DFT results

## sapphire (alumina), Hf substitutional on Al paired with a Mg substitutional on Al, charge +1, spin 1/2, about C1 symmetry
r2SCAN on HSE06 geometries results
total spin population on the Al atoms: -0.02 electrons
total spin population on the Hf atoms: 0.00 electrons
total spin population on the Mg atoms: 0.00 electrons
total spin population on the O atoms: 1.02 electrons

## wurtzite aluminum nitride, Ca substitutional on Al paired with a Hf substitutional on Al, charge +1, spin 1/2, about C1 symmetry
r2SCAN on HSE06 geometries results
total spin population on the Al atoms: -0.01 electrons
total spin population on the Ca atoms: 0.05 electrons
total spin population on the Hf atoms: 0.00 electrons
total spin population on the N atoms: 0.96 electrons